Computed values

free-standing (110) slab of tetragonal (P42/nmc) Hf0.5Zr0.5O2 with 6 cation layers, Miller indices referred to a 3.6 × 3.6 × 5.2 Å cell, alternating Hf and Zr planes, 4 H2O adsorbed per 26 Å² cell on each surface
functional: r²SCAN+rVV10
remark: the same calculation in HSE06 missed its lab check; some molecules are loosely bound and turn easily; sensitive to the arrangement of H; the k-mesh can miss a band edge
bulk-referenced ionization potential (average of the two surfaces): 6.71 eV

wurtzite-phase ZnO, (0001) film, -3% biaxial strain, homogeneous polarization switching via the h-BN-like structure
functional: DFT-LDA
switched charge density along c divided by two (Ps): 102.2 μC cm⁻²

tetragonal MoSi2 in I4/mmm, freestanding 0.8-nm-diameter nanowire oriented along the [100] direction, 12 atoms/cell, cell formula Mo4Si8
functional: RPBE on rescaled r²SCAN geometries
remark: this method missed its lab check on elements' work functions
electron work function: 4.48 eV

gaseous Ge(NHMe)(NEtMe), name: (ethylmethylamido)(methylamido)germanium
functional: r²SCAN-D4//ωB97X-D3(BJ)
remark: not checked against measurements; the ion is at best metastable
adiabatic electron affinity (EA_a): -0.04 eV
anion vertical electron detachment energy (VEDE): 0.47 eV

gas-phase reaction WCl5 + Si(CH3)(OSiH3)3 → W(CH3)Cl4 + SiCl(OSiH3)3, second reactant: a molecular model of a methyl; surface modeled: a low-k organosilicate
functional: ωB97M-V//ωB97X-D3(BJ)
Eckart κ(T) for the highest transition state at T = 100 °C: 1
Eckart κ(T) for the highest transition state at T = 200 °C: 1
Eckart κ(T) for the highest transition state at T = 300 °C: 1
Eckart κ(T) for the highest transition state at T = 400 °C: 1

Sn-O bond breaking by NH3(aq) in SnO2 modeled as a Sn(OH)3-OSn(OH)3 cluster, 1 M etchant, 3 more waters treated explicitly, bond from the metal to the incoming group forms first
functional: r²SCAN-D4/SMD//B3LYP-D4
remark: this method missed its lab check; the metal has fewer neighbors than in many solids, so may react far more easily than its film; the metal may hold too few waters; ωB97M-V's barriers on metals are below measured ones; forms with a further bridge, which can be much lower, were left out
effective activation Gibbs energy at 25 °C (maximum rise above the lowest preceding minimum, reactants included): 58.2 kJ/mol
log10(k_Eyring/s⁻¹) per bond at 25 °C with 1 mol/L etchant: 2.6

CO2 adsorbed on Si-terminated NbSi2(10-12)
functional: optB88-vdW//rev-vdW-DF2
remark: the same calculation in rev-vdW-DF2 missed its lab check; the surface itself rearranges; some starts fell apart, so it may be short-lived
adsorption energy E_ads (negative = bound): -0.66 eV
formation energy relative to H2O(g), CH4(g) and H2(g): 1.21 eV

wurtzite AlN with 16.7% Be and 16.7% Si on the cation sublattice, stress-free, Al32Be8Si8N48 SQS supercell, one configuration, monodomain
functional: r²SCAN+rVV10
remark: not checked against measurements
C11: 402 GPa
C12: 127 GPa
C13: 104 GPa
C33: 390 GPa
C44: 126 GPa

3R-stacked bilayer MoS2 (AbA BcB), biaxial strain ε = +1%, site order: bottom to top, uppercase = anion
functional: HSE06 on r²SCAN+rVV10 geometries
remark: not checked against measurements
splitting between the two highest valence bands at K: 57 meV
difference in mean electrostatic potential at the atomic sites (upper layer minus lower): -51.6 mV

Pd grown pseudomorphically on Ta(110)
functional: r²SCAN+rVV10
remark: this method missed its lab check on wetting
per-atom atomization energy of the first adsorbed monolayer, to free atoms and the bare substrate: 5.58 eV
burial energy per atom of the first monolayer, below the substrate's top layer: 0.99 eV

clean W(110), reaction HfCp(NMe2)3 → C11H22HfN3* + H* (by C-H scission; HfCp(NMe2)3 = (cyclopentadienyl)tris(dimethylamido)hafnium) at a full inhibitor layer of isopropanol (bound by iPrOH → C3H7O* + ½ H2; 4.0 per nm²), less one molecule per cell,, A = 1.48 nm² per cell
functional: optB88-vdW//r²SCAN+rVV10
remark: not checked against measurements; an unconfirmed saddle
transition-state energy relative to the separated reactants: 0.25 eV
activation energy from the adsorbed state: 1.18 eV
inhibitor-induced shift in transition-state energy (inhibited minus uninhibited surface, each at its best site): 2.77 eV

amorphous In-Ga-Zn oxide (In:Ga:Zn = 4:2:3), O atom (neighbours Ga at 1.93 Å (which has 5 O), Zn at 1.93 Å (4 O), In at 2.13 Å (5 O); 3.11 Å from the defect) at an O vacancy holding two H (charge 0; as two H on metals; the missing O was bonded to 4 In; nearest metals In at 2.1 Å, In at 2.2 Å, In at 2.6 Å, In at 2.6 Å and In at 3.3 Å)
functional: r2SCAN meta-GGA
remark: not checked against measurements; a learned potential made the glass; with the core hole its sign may differ
initial-state chemical shift of the O 1s binding energy from its mean in the defect-free film: -0.52 eV
change in the atom's initial-state O 1s binding energy on introducing the defect: -0.38 eV

gas-phase reaction CHCF → CCF + H
functional: r²SCAN+rVV10//PBE0-D3(BJ)
reaction enthalpy at 298 K: 533.8 kJ/mol

Ge, Y substitutional, 1E20 defects/cm3 of charge -1, Y relaxes away from the ideal site, no phonon scattering by carriers, single-mode RTA, 300 K
functional: HSE06 (partly with r²SCAN force constants) + T-matrix and Boltzmann transport
remark: the same calculation in r2SCAN missed its lab check on dopants that give free carriers; from a small supercell, whose images affect the defect strongly; rough, as an atom is too loosely held to be harmonic
frequency below which phonons carry 50% of the heat: 0.80 THz
cutoff phonon mean free path for 50% accumulation of κ_lat: 780 nm

beta-Si3N4, Sb interstitial, in the lowest-lying minimum on its diffusion path
functional: HSE06 hybrid DFT
remark: not checked against measurements
P_min (q = +1, EF at VBM), lowest principal value of the elastic dipole tensor Pij (P > 0 for expansion): 1.4 eV
second-largest principal value of the elastic dipole tensor Pij at q = +1 with the Fermi level at the valence band edge (positive sign for expansion): 16.7 eV
largest elastic dipole eigenvalue at charge +1, Fermi energy at the valence-band maximum (positive if the lattice expands): 16.7 eV

gaseous WO2Cl2, name: dichlorodioxotungsten
functional: binary-encounter-Bethe (BEB) theory on Hartree-Fock orbitals with an ωB97M-V threshold
remark: not checked against measurements; Hartree-Fock's electronic state may differ from DFT's
maximum total EI cross section: 11.7 Å²
electron energy E_max at peak ionization cross section: 85 eV